Simulation summary

Calculations on thermal atomic layer deposition of Co on Co(0001) from Co2(CO)8 and H2O2, with Co2(CO)8 dosed first (doses: 10 Pa for 2 s then 100 Pa for 10 s, with 5 s purges) with a mean-field microkinetic model on optB88-vdW//rev-vdW-DF2 (worse than guessing on published processes) (remark: this model missed its lab check; the model has no sink for the precursor's carbon, so any that stays limits growth; unlimited, CVD-like growth from an endless supply of gas) yield a net growth per cycle of cobalt at a deposition temperature of 100 °C of 92 atoms/nm² and a net growth per cycle of cobalt at a deposition temperature of 200 °C of 46000 atoms/nm².
With a mean-field microkinetic model on rev-vdW-DF2 (worse than guessing on published processes), we obtain for thermal CoSi2 ALD with the precursor [Co(tmeda)Cl2] pulsed before the co-reactant SiH3CH3 on the mixed Co–Si termination of CoSi2(110) (doses: 10 Pa for 2 s then 100 Pa for 10 s, with 5 s purges, tmeda: tetramethylethylenediamine) (remark: this model missed its lab check; growth from the precursor alone may be false; the model has no sink for the precursor's carbon, so any that stays limits growth; some by-products' volatility is assumed; no growth of CoSi2, with solid C favoured; that may be false, as this functional puts deposition too far uphill) a net growth per cycle of cobalt at a deposition temperature of 100 °C of 0.00 atoms/nm², a net growth per cycle of silicon at a deposition temperature of 100 °C of 0.00 atoms/nm², a net growth per cycle of cobalt at a deposition temperature of 200 °C of 0.14 atoms/nm² and a net growth per cycle of silicon at a deposition temperature of 200 °C of 0.097 atoms/nm².